First-principles data

Calculations on the transition state in the aqueous cleavage of the Sc-O bond of Sc(OH)2(H2O)-OSc(OH)2(H2O) (a cluster model of Sc2O3) by acid hydrolysis with H3O⁺ (3 further explicit waters, etchant at 1 mol/L, hydrolysis; at this point: Sc-O breaks) with B3LYP-D4/C-PCM yield a Sc–O(leaving group) distance of 3.027 Å and a modulus of the imaginary frequency ωi of 94 cm⁻¹.